First-principles data

We ran r2SCAN+rVV10 on SiH3(NiPr2) adsorption on clean Ia-3 In2O3(111) (coverage 0.56 per nm², reacted: its Si on 1 O, rearranged, and in the adsorbate 1 Si-H bond opened and 1 N-H bond formed, and in the surface 1 In-O bond opened) (remark: not checked against measurements; electrons probably enter the slab's conduction band, so it's sensitive to the cell and method; other products may be lower) and found that its ΔE_ads, reactive, from the gas phase (exothermic < 0) is -3.13 eV. When HCOOH on the aminated (001) surface of monoclinic HfO2, carrying 3.8 bridging NH2 and 3.8 bridging OH groups per nm² (coverage 0.95 per nm², reacted: split into CHO2 (on Hf) and H (on N), 1 O-H bond opened) is calculated with ωB97M-V//r2SCAN+rVV10 (remark: not checked against measurements; the surface is metastable, as it has a lower form; other products may be lower), the ΔE_ads, reactive, from the gas phase (exothermic < 0) is -1.85 eV. We ran r2SCAN+rVV10 on O3 adsorbed on GaAs(110), with one OH on each top Ga and one H on each top As (coverage 0.74 per nm², reacted: O3H (with H from the surface, on As)) (remark: not checked against measurements; the surface is metastable, as it has a lower form; other products may be lower) and found that its ΔE_ads, reactive, from the gas phase (exothermic < 0) is -2.44 eV. We ran rev-vdW-DF2 on SiHMe3 adsorbed on bare Ni(111) (coverage 1.20 per nm², reacted: split into SiC3H9 (on Ni) and H (on Ni), 1 Si-H bond opened) (remark: the same calculation in r2SCAN+rVV10 missed its lab check; other products may be lower) and found that its ΔE_ads, reactive, from the gas phase (exothermic < 0) is -1.49 eV. We ran HSE06-D3//r2SCAN+rVV10 on the WF6/monoclinic ZrO2(001) adsorption system, bare surface (coverage 0.93 per nm², reacted: split into WOF4 (with O from the surface, on O and Zr) and 2 × F (on Zr), 2 W-F bonds opened) (remark: not checked against measurements; the surface is metastable, as it has a lower form; other products may be lower) and found that its ΔE_ads, reactive, from the gas phase (exothermic < 0) is -5.56 eV. We ran rev-vdW-DF2 on hexafluoroacetylacetone (enol) adsorbed on bare TiN(111), ending in Ti (coverage 1.08 per nm², reacted: split into C5HOF6 (on Ti) and OH (on Ti), 1 C-O bond opened) (remark: the same calculation in r2SCAN+rVV10 missed its lab check; other products may be lower) and found that its ΔE_ads, reactive, from the gas phase (exothermic < 0) is -8.53 eV. When the WCl5/Si0.5Ge0.5(100) adsorption system, clean p(2×2) substrate with buckled dimers (coverage 0.82 per nm², reacted: split into WCl3 (on Ge) and 2 × Cl (on Si), 2 W-Cl bonds opened) is calculated with r2SCAN+rVV10 (remark: this method missed its lab check; one random arrangement of the alloy; other products may be lower), the ΔE_ads, reactive, from the gas phase (exothermic < 0) is -3.49 eV. When SiHMe3 adsorbed on hydroxylated bixbyite Y2O3(111), with 3.1 bridging OH per nm² (coverage 0.52 per nm², reacted: split into SiC3H9 (on O) and H (on Y), 1 Si-H bond opened) is calculated with RPBE-D3//r2SCAN+rVV10 (remark: not checked against measurements; other products may be lower), the ΔE_ads, reactive, from the gas phase (exothermic < 0) is -0.97 eV. We ran HSE06-D3//r2SCAN+rVV10 on InMe3 adsorbed on bare GaP(110) (coverage 0.80 per nm², reacted: split into InC2H6 (on P) and CH3 (on Ga), 1 In-C bond opened) (remark: the same calculation in r2SCAN+rVV10 missed its lab check; other products may be lower) and found that its ΔE_ads, reactive, from the gas phase (exothermic < 0) is -2.16 eV. When atomic N adsorbed on α-cristobalite SiO2(101) with 4.9 NH2 per nm² (coverage 0.61 per nm², reacted: N2H2 (with NH2 from the surface, on Si)) is calculated with RPBE-D3//r2SCAN+rVV10 (remark: not checked against measurements; the surface is metastable, as it has a lower form; other products may be lower), the ΔE_ads, reactive, from the gas phase (exothermic < 0) is -2.63 eV. We ran rev-vdW-DF2//r2SCAN+rVV10 on HBr on the pristine SrO-terminated (001) surface of tetragonal SrTiO3 (coverage 0.83 per nm², reacted: split into Br (on Sr) and H (on O), 1 Br-H bond opened) (remark: not checked against measurements; the real surface's reconstruction is left out; other products may be lower) and found that its ΔE_ads, reactive, from the gas phase (exothermic < 0) is -2.61 eV. We ran r2SCAN+rVV10 on HBr on unpassivated NiO(100) (coverage 0.73 per nm², reacted: split into Br (on Ni) and H (on O), 1 Br-H bond opened) (remark: not checked against measurements; no Hubbard U) and found that its ΔE_ads, reactive, from the gas phase (exothermic < 0) is -1.45 eV. We ran RPBE-D3//r2SCAN+rVV10 on SiH2Cl2 adsorbed at the bare (001) facet of anatase-phase TiO2 (coverage 0.78 per nm², reacted: split into SiH2Cl (on O and Ti) and Cl (on Ti), 1 Si-Cl bond opened) (remark: not checked against measurements; the real surface's reconstruction is left out; the surface is metastable, as it has a lower form; other products may be lower) and found that its ΔE_ads, reactive, from the gas phase (exothermic < 0) is -2.11 eV. We ran RPBE-D3//r2SCAN+rVV10 on H2O2 adsorbed on the hydroxylated (0001) surface of wurtzite ZnO with 5.6 bridging OH per nm² (coverage 0.92 per nm², reacted: split into O2H (on Zn) and H (on O), 1 O-H bond opened) (remark: not checked against measurements; the slab has an unscreened polarization field; other products may be lower) and found that its ΔE_ads, reactive, from the gas phase (exothermic < 0) is -1.74 eV. We ran HSE06-D3//r2SCAN+rVV10 on AlEt3 adsorbed on fluorinated β-Ga2O3(010), with 2.9 terminal F and 8.7 bridging F per nm² (coverage 0.73 per nm², reacted: split into AlC2H5 (on F) and 2 × C2H5 (on Ga), 2 Al-C bonds opened) (remark: not checked against measurements; counts from the monomer, though the vapour can be largely dimers; the surface is metastable, as it has a lower form; other products may be lower) and found that its ΔE_ads, reactive, from the gas phase (exothermic < 0) is -4.14 eV. We ran HSE06-D3//r2SCAN+rVV10 on NO adsorbed on germanium (100)-(2×1) terminated with one H per dimer atom (coverage 0.78 per nm², reacted: its N on 2 Ge, inserted into a surface bond, and in the surface 1 Ge-Ge bond opened) (remark: not checked against measurements; other products may be lower) and found that its ΔE_ads, reactive, from the gas phase (exothermic < 0) is -0.52 eV.